compound  symmetry  system  functional  remark  result
rhombohedral CNTaZr  R3m  -  WC  doubtful: it includes the strain energy of another functional's geometry  formation enthalpy -1.22 eV atom⁻¹
SnSi7C8  P3m1  +3% uniaxial strain along [11-20]  SevenNet-l3i5 (machine-learned potential)  -  cell volume per atom 11.4 Å³ per atom
hexagonal N6NbTa2V3  P-6  (0001) biaxial strain, ε = +3%  r2SCAN  doubtful: the average over energy may be far from the value at the Fermi level itself, and can even change the other way  density of states N(E) averaged over approximately EF ± 0.4 eV 0.217 states/eV per atom
monoclinic Au2ClI5Rb2  Cm  (100) biaxial strain, ε = -3%  LDA  doubtful  hole eff. mass (directional harmonic avg.) 0.275 m0
orthorhombic Ge2NbSi2Ti3  Pmmm  uniaxial strain ∥ [010]: +2.25%  PET-OMat-S (machine-learned potential)  -  cell volume per atom 16.0 Å³ per atom
TiWNb3Ru5  Pm  -  PBEsol  -  density of states N(E) averaged over approximately EF ± 0.2 eV 0.669 states/eV per atom
orthorhombic GeSiV  F222  -  r2SCAN+rVV10  -  cell volume per atom 13.4 Å³ per atom
rock-salt AsZr  -  -  PBE  -  bulk modulus B 119 GPa
trigonal In2PSb  P3m1  P3m1 site ordering, fraction of unlike pairs = 12%  r2SCAN  -  density ρ 5.236 g/cc; mean nearest-neighbour distance 2.662 Å; unit cell dimension a 4.396 Å; cell length c 28.98 Å
rhombohedral AsBInSb  R3m  -  PET-OMat-S (machine-learned potential)  -  elastic stiffness c11 115.2 GPa; elastic stiffness c12 37.41 GPa; elastic stiffness c13 31.90 GPa; elastic stiffness c33 18.65 GPa; elastic stiffness c44 -14.53 GPa
orthorhombic CoMnNi3Pd3  Pmm2  -  PW91  -  density of states N(E) averaged over approximately EF ± 0.2 eV 1.087 states/eV per atom; spin polarisation near the Fermi level -69.72 %; maximum local spin moment 3.740 Bohr magnetons
hexagonal AsNi2Sb  P-6m2  pressurized to 8 GPa  PBEsol  -  calculated band gap Eg 0.00 eV
rhombohedral AsHgSe2  R-3m  -  PBEsol  without LO-TO splitting  ω_max(Γ) 186 cm^-1
Co4Ni4Si3Ge  Pm  -1% uniaxial strain along [010]  GFN1-xTB (tight binding)  -  cell volume per atom 11.3 Å³ per atom
CaMn2PAs  I4mm  -  PBEsol  -  formation enthalpy -0.70 eV atom⁻¹
monoclinic AlGa2O6Sc  Cm  (100) biaxial strain, ε = +0.75%  LAK  -  electron effective mass m* 0.37 m0